BaSe2 (I41/amd)
functional: r2SCAN+rVV10
electron affinity (EA) of a single layer: 2.86 eV
vertical distance between the top and bottom atoms of a layer: 2.40 Å
strain ε of the layer when freed from the bulk: 0.0 %
bulk interlayer spacing: 5.07 Å
distance of closest approach between atoms of different layers: 3.44 Å

SrIn2Se4 (Fddd), In vacancy, site 32h at 0.09 0.0 0.95
functional: r2SCAN+rVV10 with HSE06 band edges
remark: further charges may be stable
(+/-) level relative to the valence band maximum: 1.11 eV
(+/-) level's depth below the conduction band minimum: 1.44 eV
(2-/3-) level relative to the valence band maximum: 1.84 eV
(2-/3-) level's depth below the conduction band minimum: 0.71 eV

cuprite (Cu2O), substitutional magnesium impurity at the copper site
functional: HSE06
(+/0) level relative to the valence band maximum: 1.57 eV
(+/0) level's depth below the conduction band minimum: 0.46 eV

Ba4 Mn1 O12 Sn3 (Im-3m, #229), (211) facet, terminated by a half-occupied layer of O over Ba2Sn2O2 and, on the other side, terminated by a half-occupied layer of O over Ba2MnSnO2
functional: r2SCAN+U
surface energy averaged over both terminations: 1.26 J/m2
offset of occupied surface levels above the VB edge: 0.71 eV
directionally averaged mean tensile surface stress f: -0.3 N/m